Computed values

Task: estimate the HSE06 without dispersion (on r²SCAN+D4's structures) result for monoclinic ZrTe$_{3}$ (zirconium tritelluride) [P2$_{1}$/m] (scheme: MBD-FI, parts: layers).
Answer: HSE06 exfoliation energy without dispersion correction 2.9 meV/Å²

Q: What does HSE06 without dispersion (on r²SCAN+rVV10's structures) give for monoclinic Cr1 Te4 Ti1 [C2/m] (scheme: MBD-FI, parts: layers)?
A: The HSE06 exfoliation energy without dispersion correction is -0.5 meV/Å².

Task: estimate the HSE06 without dispersion (on r²SCAN+U+rVV10's structures) result for trigonal Ge2 I6 Mn1 [P$\bar{3}$1m] (scheme: MBD-FI, parts: layers).
Answer: HSE06 exfoliation energy without dispersion correction -1.1 meV/Å²

Task: estimate the HSE06 without dispersion (on r²SCAN+rVV10's structures) result for triclinic Ag1 P15 [P$\bar{1}$] (scheme: MBD-FI, parts: layers).
Answer: HSE06 exfoliation energy without dispersion correction 1.5 meV/Å²

Q: What does HSE06 without dispersion (on r²SCAN+rVV10's structures) give for GaGeSe [R-3m] (scheme: MBD-FI, parts: layers)?
A: The HSE06 exfoliation energy without dispersion correction is -1.4 meV/Å².

Task: estimate the HSE06 without dispersion (on r²SCAN+rVV10's structures) result for orthorhombic HfTe$_{5}$ (hafnium pentatelluride) [Cmcm] (scheme: MBD-FI, parts: layers).
Answer: HSE06 exfoliation energy without dispersion correction 0.0 meV/Å²

Q: What does HSE06 without dispersion (on r²SCAN+rVV10's structures) give for matlockite-type lead fluoroiodide (scheme: MBD-FI, parts: layers)?
A: The HSE06 exfoliation energy without dispersion correction is -1.6 meV/Å².

Task: estimate the HSE06 without dispersion (on r²SCAN+rVV10's structures) result for monoclinic Tl$_{2}$CO$_{3}$ (thallium carbonate) [C2/m] (scheme: MBD-FI, parts: layers).
Answer: HSE06 exfoliation energy without dispersion correction -1.8 meV/Å²

Q: What does HSE06 without dispersion (on r²SCAN+rVV10's structures) give for rhombohedral Cl6 Cu2 Tc1 [R$\bar{3}$] (scheme: MBD-FI, parts: layers)?
A: The HSE06 exfoliation energy without dispersion correction is -2.5 meV/Å².

Q: What does HSE06 without dispersion (on r²SCAN+rVV10's structures) give for monoclinic Bi3 Sb1 Te6 [P2$_{1}$/m] (scheme: MBD-FI, parts: layers)?
A: The HSE06 exfoliation energy without dispersion correction is 17.7 meV/Å².

Task: estimate the HSE06 without dispersion (on r²SCAN+rVV10's structures) result for KNH2 [P21/m] (scheme: MBD-FI, parts: layers).
Answer: HSE06 exfoliation energy without dispersion correction 4.1 meV/Å²

Task: estimate the HSE06 without dispersion (on r²SCAN+rVV10's structures) result for PbCN2 [Pnma] (scheme: MBD-FI, parts: layers).
Answer: HSE06 exfoliation energy without dispersion correction 1.2 meV/Å²